Simulation summary

At the ωB97M-V/SMD//B3LYP-D4 with no outer waters level, [RuF(OH)5]2− in water (oct., spin mult. 3) (remark: a species may have a lower form) shows an IAO charge on Ru of 1.70 e, a fluorine ligand partial charge from intrinsic atomic orbital analysis of -0.70 e, an average IAO charge per hydroxide ligand of -0.60 e, a charge of the most positive hydrogen atom in the intrinsic atomic orbital basis of 0.378 e and a Ru spin population of 1.67. According to ωB97M-V/SMD//B3LYP-D4 with no outer waters, aqueous [Ru(C2H5O7P2)(OH)(H2O)3]⁻ (octahedral, doublet, ligand bound by 2 phosphoryl O, protonated at alcohol O and phosphoryl O; ligand, in any protonation state: 1-hydroxyethane-1,1-diphosphonate) has an IAO charge on Ru of 1.32 e, an intrinsic atomic orbital charge on the 1-hydroxyethane-1,1-diphosphonate ligand of -2.20 e, an average net charge per water ligand from IAO population analysis of 0.13 e, an IAO fragment charge of the hydroxido ligand of -0.52 e, a charge of the most positive hydrogen atom in the intrinsic atomic orbital basis of 0.444 e and a Ru spin population of 0.86. At the ωB97M-V/SMD//B3LYP-D4 with no outer waters level, [Ru(CH3O3S)(H2O)5]²⁺(aq) (octahedral, doublet, ligand bound by 1 sulfuryl O; ligand, in any protonation state: methanesulfonate) shows an IAO charge on Ru of 1.42 e, an intrinsic atomic orbital charge on the methanesulfonate ligand of -0.58 e, an average net charge per water ligand from IAO population analysis of 0.23 e, a charge of the most positive hydrogen atom in the intrinsic atomic orbital basis of 0.458 e and a Ru spin population of 0.91. According to ωB97M-V/SMD//B3LYP-D4 with no outer waters, aqueous [RuF5(OH)]³⁻ (octahedral, doublet) has an IAO charge on Ru of 1.49 e, an average intrinsic atomic orbital (IAO) charge per F ligand of -0.77 e, an IAO fragment charge of the hydroxido ligand of -0.63 e, a charge of the most positive hydrogen atom in the intrinsic atomic orbital basis of 0.359 e and a Ru spin population of 0.90. According to ωB97M-V/SMD//B3LYP-D4 with no outer waters, aqueous [RuF3(H2O)3]⁺ (octahedral, triplet) has an IAO charge on Ru of 1.87 e, an average intrinsic atomic orbital (IAO) charge per F ligand of -0.55 e, an average net charge per water ligand from IAO population analysis of 0.27 e, a charge of the most positive hydrogen atom in the intrinsic atomic orbital basis of 0.464 e and a Ru spin population of 1.65.